First-principles data

According to SevenNet-0 (machine-learned potential), LiSnAs (R-3m) has a formation energy from the elements of -0.40 eV atom⁻¹.
According to r2SCAN+SOC, Nb4W2C5Si (P3m1) has a formation energy from the elements of -0.22 eV atom⁻¹.
At the r2SCAN+rVV10 level, IrSrO6I (P312) shows a formation energy from the elements of -1.32 eV atom⁻¹.
At the r2SCAN+rVV10 level, ilmenite-type ZnGeO3 (R-3) shows a formation energy from the elements of -1.82 eV atom⁻¹.
At the vdW-DF3-opt1 level, CuAuSr2 (R3m) shows a formation energy from the elements of -0.41 eV atom⁻¹.
At the DFT-PBEsol level, V6SiAs (Pm-3) shows a formation energy from the elements of -0.52 eV atom⁻¹.
At the MS-PBEl level, VLa2MgO6 (R-3) (remark: doubtful: it includes the strain energy of another functional's geometry) shows a formation energy from the elements of -3.06 eV atom⁻¹.
According to MACE-MPA-0 (machine-learned potential), InB3N4 (P-4m2) has a formation energy from the elements of -0.53 eV atom⁻¹.
According to optB86b-vdW, ZnIrSr (Imma) has a formation energy from the elements of -0.30 eV atom⁻¹.
According to r2SCAN+SOC, Pb3Mg2S4Se (R3m) has a formation energy from the elements of -0.84 eV atom⁻¹.
According to mBEEF, KNaAl2Si2 (P4mm) has a formation energy from the elements of -0.14 eV atom⁻¹.
At the r2SCAN+rVV10 level, Cu6RhPt (P4/mmm) shows a formation energy from the elements of -0.05 eV atom⁻¹.